formula, space group, method, result
Cs2PmTbO4, "P2/m, #10", DFT (r2SCAN), CBM effective mass 0.52 m0
Ba2Zn3Sn5, "Ibam, #72", DFT (r2SCAN), calculated band gap E_g 0.00 eV